Simulation summary

| Crystal | Space group | Case | Method | Remark | Result |
|---|---|---|---|---|---|
| (110)-oriented tetragonal HfNi8 surface | I4/mmm, tetragonal | d_slab = 10.7 Å | HISS | - | total magnetic moment per atom 0.58 μB/atom |
| stannite-type Cu2ZnGeSe4 | - | point defect Cr_Cu, on 1 of 8 sublattice sites | hybrid DFT (HSE06) | doubtful | net spin magnetization integrated over the cell 4.998 Bohr magnetons; largest atomic spin magnetic moment 4.020 Bohr magnetons |
| monoclinic Sn4GeSi7 | Cm, monoclinic | - | r2SCAN+SOC | - | density of electronic states g(E) within roughly 0.4 eV on either side of the Fermi level 0.060 states/eV per atom |
| α-ZrI2 | P21/m | sheet, 1 layer | DFT (LDA) | - | conduction band minimum below the vacuum level 3.93 eV |